Pd4CuAuSn4 [C2/m] by DFT-r2SCAN → avg. distance from Au to its 6 NNs 2.810 Å, avg. distance from Cu to its 6 NNs 2.707 Å